Simulation summary

Formula  Case  Method  Remark  Result
amorphous In-Ga-Zn oxide (In:Ga:Zn = 5:1:3)  Zn atom (bonded to 4 O; 3.83 Å from the defect) at an O vacancy (charge +2; the missing O was bonded to 2 In and 2 Zn; nearest metals Zn at 2.3 Å, In at 2.6 Å, Zn at 2.8 Å, In at 2.8 Å and Ga at 3.1 Å)  LAK on r²SCAN geometries  such values missed their lab check; a learned potential made the glass; includes a lasting rearrangement of the glass  quadrupole coupling C_Q of ⁶⁷Zn -29.9 MHz
gaseous BCl2(NSi2H6)  name: dichloro(disilylamino)borane  binary-encounter-Bethe (BEB) theory on Hartree-Fock orbitals with an ωB97M-V threshold  not checked against measurements  total electron-impact ionization cross section at 12 eV 0.187 Å²; total electron-impact ionization cross section at 15 eV 1.71 Å²; total electron-impact ionization cross section at 20 eV 5.77 Å²; total electron-impact ionization cross section at 30 eV 11.6 Å²; total electron-impact ionization cross section at 50 eV 16.2 Å²; total electron-impact ionization cross section at 70 eV 16.9 Å²
amorphous gallium zinc oxide with an atomic Ga:Zn ratio of 1:1  undefected host, quenched structure no. 2  r²SCAN ΔSCF  such values missed their lab check; a learned potential made the glass  change in the mean binding-energy difference O 1s less Ga 2p (relative to crystalline β-Ga2O3) -0.14 eV; change in the mean binding-energy difference O 1s less Zn 2p (relative to crystalline ZnO) -0.25 eV
amorphous Ta2O5 with 4.7 OH per nm²  reaction O-H* + AlMe2Cl → O-AlMeCl* + CH4 (first ligand exchange), 1.27 nm² cell  r²SCAN+rVV10  one patch of a glass that a learned potential made  zero-point correction to the transition-state energy (relative to the separated reactants) -0.04 eV; zero-point correction to the reaction energy (from the separated reactants to the separated products) 0.04 eV